CaS₄Sr₃ in Cmmm, no. 65 by r²SCAN => energy of formation -2.47 eV/atom
LaPd₂Y in P4/mmm, no. 123 by HSE (remark: doubtful: it includes the strain energy of another functional's geometry) => energy of formation -0.94 eV/atom
O₁₂Sc₆Te in R3̄, no. 148 by GGA-PBEsol => energy of formation -3.15 eV/atom
AgGaY₄ in P4/mmm, no. 123 by r²SCAN => energy of formation -0.32 eV/atom
CdHg₃SSe₃ in R3m, no. 160 by r²SCAN => energy of formation -0.24 eV/atom
CrSn₂ in P6₂22, no. 180 by AM05 (remark: not the ground state; doubtful: it includes the strain energy of another functional's geometry) => energy of formation 0.40 eV/atom
CaNbO₃ in R3̄c, no. 167 by DFT-LDA => energy of formation -3.18 eV/atom
AlF₆Sb in C2/m, no. 12 by r²SCAN => energy of formation -3.06 eV/atom
RbIrTe2 in P-3m1 by r²SCAN => energy of formation -0.65 eV/atom
B₄PtTa₃ in Pmmm, no. 47 by PET-OMat-S (machine-learned potential) => energy of formation -0.70 eV/atom
InN₈Sc₆Y in Cmmm, no. 65 by HSE => energy of formation -1.73 eV/atom
Al₂BaTe₄ in Cccm, no. 66 by r²SCAN => energy of formation -1.09 eV/atom
PtZnAgSb in F-43m by HSE => energy of formation -0.03 eV/atom
Mg₂SeTe in P4/mmm, no. 123 by GGA-PBEsol => energy of formation -0.99 eV/atom
AlInO₃ in R3c, no. 161 by r²SCAN => energy of formation -2.52 eV/atom
AlBrHgS in Cm, no. 8 by MACE-MPA-0 (machine-learned potential) (remark: doubtful: it relaxed to a cell whose proportions differ from the given one's by over 8%) => energy of formation -0.85 eV/atom
Y2IrGa3 in Cm by PET-OMAD-S (machine-learned potential) => energy of formation -0.80 eV/atom
Ag₂GeHgS₃Te in Cm, no. 8 by r²SCAN => energy of formation -0.25 eV/atom
Al₃CoNi₂ in P4/mmm, no. 123 by GGA-PBEsol => energy of formation -0.66 eV/atom
FeMnNi₁₀ in C2/m, no. 12 by r²SCAN => energy of formation -0.11 eV/atom
Cs₅F₄I in C2/m, no. 12 by GGA-PBEsol => energy of formation -2.43 eV/atom
Ga₂In₃P₄Sb in Cm, no. 8 by PET-OMAD-S (machine-learned potential) => energy of formation -0.22 eV/atom
AgGaMn₂Te₄ in I4̄2m, no. 121 by HSE => energy of formation -0.57 eV/atom
SrCdSSe in R3m by DFT-LDA (remark: doubtful: it includes the strain energy of another functional's geometry) => energy of formation -1.32 eV/atom